Simulation summary

When NaGaO2 (sodium gallate) [Pnma] is calculated with r2SCAN+rVV10, the net magnetic moment is 0.00 μB per atom.
When PbGeTeO6 [P312] is calculated with r2SCAN+rVV10, the net magnetic moment is 0.00 μB per atom.
When GaIn2Zn2As3Te2 [P1] is calculated with r2SCAN+rVV10, the net magnetic moment is 0.00 μB per atom.
We ran r2SCAN on Ti2AlN3 [P4/nmm] and found that its net magnetic moment is 0.00 μB per atom.